Compound & Space group & Theory & Result \\
\hline
Ag16BiAl7B8Se32 & P1 & r2SCANh & formation enthalpy -0.41 eV/atom \\
rhombohedral ruthenium iridium silicide Ru$_{4}$IrSi$_{5}$ & R$\bar{3}$m, #166 & r²SCAN & cell volume per atom 12.6 Å³/atom \\